Simulation summary

Task: estimate the RPBE result for Ge substituting for P in Al5PAs4 (R3m) (1 in 4) (remark: doubtful).
Answer: total spin moment ms of the cell 0.496 μ_B and maximum site-projected spin moment 0.098 μ_B

Q: What does revPBE+D3(BJ) give for a neutral N vacancy (site 2 of 4) in ordered In0.25Al0.75N (P3m1, no. 156) (simulation box of 32 atoms) (remark: doubtful: the moment doesn't fit the electron count, so bands are partly filled on this k-mesh)?
A: The total spin moment ms of the cell is 0.513 μ_B and the maximum site-projected spin moment is 0.034 μ_B.

Task: estimate the PBEsol result for C on the N site (site 4 of 4) in GeSi2N4 (R3m, no. 160) (1/16 substitution) (remark: doubtful: two programs disagree under PBEsol).
Answer: total spin moment ms of the cell 0.375 μ_B

Q: What does mBJ give for a neutral N vacancy (site 2 of 2) in BN (P-6m2) (48-atom cell) (remark: doubtful)?
A: The total spin moment ms of the cell is 1 μ_B and the maximum site-projected spin moment is 0.096 μ_B.

Q: What does PBEsol give for In on the Sn site (site 2 of 2) in ordered Mg0.5Cd0.5SnO3 (R3, no. 146) (25% In doping) (remark: doubtful)?
A: The total spin moment ms of the cell is 1 μ_B and the maximum site-projected spin moment is 0.114 μ_B.

Task: estimate the PBE+D3(BJ) result for a neutral As vacancy (site 1 of 5) in ordered AlP0.375As0.625 (Cm, no. 8) (simulation box of 32 atoms) (remark: doubtful).
Answer: total spin moment ms of the cell 0.111 μ_B and maximum site-projected spin moment 0.014 μ_B

Q: What does r²SCAN give for S on the Br site in indium oxybromide (Pmmn, no. 59) (25% S doping)?
A: The total spin moment ms of the cell is 1 μ_B and the maximum site-projected spin moment is 0.543 μ_B.

Q: What does WC give for a neutral P vacancy in ordered In0.5Al0.5P0.5Sb0.5 (R3m, no. 160) (simulation box of 28 atoms) (remark: doubtful)?
A: The total spin moment ms of the cell is 0.228 μ_B and the maximum site-projected spin moment is 0.029 μ_B.

Task: estimate the HSE06 result for Ge on the P site (site 1 of 2) in Ga3PAs2 (P3m1, no. 156) (1/6 substitution) (remark: doubtful).
Answer: total spin moment ms of the cell 0.004 μ_B and maximum site-projected spin moment 0.001 μ_B

Task: estimate the r²SCAN result for Al on the Ge site in ordered Sn0.5Ge0.5S2 (I41/a, no. 88) (1/10 substitution) (remark: doubtful).
Answer: total spin moment ms of the cell 0.489 μ_B and maximum site-projected spin moment 0.022 μ_B

Task: estimate the LDA result for Sn on the P site (next to 1 Al and 3 Ga) in Ga2AlP2As (P3m1, no. 156) (25% Sn doping) (remark: doubtful).
Answer: total spin moment ms of the cell 0.306 μ_B and maximum site-projected spin moment 0.104 μ_B

Q: What does PBE+D3(BJ) give for a neutral Li-on-Ga antisite defect in ordered LiGa0.5Al0.5Te2 (I-4, no. 82) (simulation box of 32 atoms) (remark: doubtful: the moment doesn't fit the electron count, so bands are partly filled on this k-mesh)?
A: The total spin moment ms of the cell is 1.308 μ_B and the maximum site-projected spin moment is 0.197 μ_B.

Q: What does PBEsol give for P substituting for O in TiO2 (P3121) (1 in 18)?
A: The total spin moment ms of the cell is 0.999 μ_B and the maximum site-projected spin moment is 0.333 μ_B.

Q: What does r²SCAN give for a neutral Ba vacancy in double perovskite Ba2NaOsO6 (simulation box of 30 atoms)?
A: The total spin moment ms of the cell is 0.553 μ_B and the maximum site-projected spin moment is 0.179 μ_B.

Task: estimate the mBJ result for V substituting for Ti in cubic SrTiO3 (Pm-3m) (25% V).
Answer: total spin moment ms of the cell 1 μ_B and maximum site-projected spin moment 0.808 μ_B

Task: estimate the PBE result for Pb on the Bi site (site 1 of 2) in ScBi2FeO6 (R3, no. 146) (1/6 substitution).
Answer: total spin moment ms of the cell 12.01 μ_B and maximum site-projected spin moment 3.951 μ_B

Q: What does HSE06 give for N on the S site (next to 3 Zr) in ordered Hf0.5Zr0.5SSe (P3m1, no. 156) (1/8 substitution) (remark: doubtful)?
A: The total spin moment ms of the cell is 0.000 μ_B and the maximum site-projected spin moment is 0.000 μ_B.

Task: estimate the r²SCAN result for a neutral Al vacancy (5-fold site) in alpha-aluminum sulfide (P61, no. 169) (simulation box of 30 atoms).
Answer: total spin moment ms of the cell 1 μ_B and maximum site-projected spin moment 0.326 μ_B

Q: What does AM05 give for Sn on the Sb site in hexagonal rubidium antimonide (P63/mmc, no. 194) (1/6 substitution) (remark: doubtful: the moment doesn't fit the electron count, so bands are partly filled on this k-mesh)?
A: The total spin moment ms of the cell is 1.25 μ_B and the maximum site-projected spin moment is 0.672 μ_B.

Q: What does PBE give for a neutral Si vacancy in β-silicon nitride (simulation box of 28 atoms)?
A: The total spin moment ms of the cell is 3.936 μ_B.

Q: What does PBE+D3(BJ) give for substitutional Bi in trigonal selenium (3.7% Bi doping) (remark: doubtful)?
A: The total spin moment ms of the cell is 0.170 μ_B and the maximum site-projected spin moment is 0.026 μ_B.

Task: estimate the LDA result for Ag substituting for Pb (site 2 of 2) in Pb3ZrTi2O9 (Pmm2) (1 in 6).
Answer: total spin moment ms of the cell 1 μ_B and maximum site-projected spin moment 0.329 μ_B

Task: estimate the PBEsol result for a neutral Ge vacancy in ordered Sn1.5Ge1.5N4 (R3, no. 146) (simulation box of 28 atoms).
Answer: total spin moment ms of the cell 4 μ_B and maximum site-projected spin moment 0.812 μ_B

Q: What does r²SCAN give for S on the Cl site in cesium magnesium chloride (P63/mmc, no. 194) (1/18 substitution)?
A: The total spin moment ms of the cell is 0.999 μ_B and the maximum site-projected spin moment is 0.519 μ_B.

Q: What does r²SCAN give for Sb substituting for Se in MnSe2O6 (P21/c) (25% Sb) (remark: doubtful)?
A: The total spin moment ms of the cell is 4.999 μ_B.

Task: estimate the r²SCAN result for a neutral Ga vacancy in InGaO3 (R3c, no. 161) (simulation box of 40 atoms).
Answer: total spin moment ms of the cell 3 μ_B and maximum site-projected spin moment 0.522 μ_B

Q: What does r²SCAN give for Bi substituting for Mg in MgCr2O4 (I41/amd) (1 in 4) (remark: doubtful)?
A: The total spin moment ms of the cell is 0.012 μ_B and the maximum site-projected spin moment is 2.974 μ_B.

Q: What does r2SCAN+D3(BJ) give for F on the O site (site 5 of 6) in MgSnO2 (Cm, no. 8) (1/16 substitution)?
A: The total spin moment ms of the cell is 1 μ_B and the maximum site-projected spin moment is 0.026 μ_B.

Task: estimate the PBE result for W on the Nb site in ordered LiTa0.5Nb0.5O3 (R3, no. 146) (1/4 substitution).
Answer: total spin moment ms of the cell 1 μ_B and maximum site-projected spin moment 0.602 μ_B

Q: What does PBE+D3(BJ) give for P on the Te site (site 3 of 3) in BiSb3Se3Te3 (Cm, no. 8) (1/9 substitution) (remark: doubtful)?
A: The total spin moment ms of the cell is 0.358 μ_B and the maximum site-projected spin moment is 0.021 μ_B.

Q: What does PBE give for Ga on the Si site in a sheet of silicon disulfide (1/8 substitution)?
A: The total spin moment ms of the cell is 1 μ_B and the maximum site-projected spin moment is 0.127 μ_B.

Q: What does PBEsol give for a neutral Sn vacancy (site 1 of 2) in ordered Sn0.75Si0.25O2 (Cmmm, no. 65) (simulation box of 24 atoms) (remark: doubtful: the moment doesn't fit the electron count, so bands are partly filled on this k-mesh)?
A: The total spin moment ms of the cell is 2.392 μ_B and the maximum site-projected spin moment is 0.595 μ_B.